Mg2AgSb in Fm-3m was studied in LDA, where its volume equals 20.1 Å³/atom.